When TbPdGe (space group Pnma) is calculated with r2SCAN, the ΔE for the lowest-energy site swap of two unlike atoms is 1.13 eV.
When the (1 1 2) surface plane of Nb2Si (space group I4/mcm) is calculated with r2SCAN, the γ_surf is 2.44 J/m^2.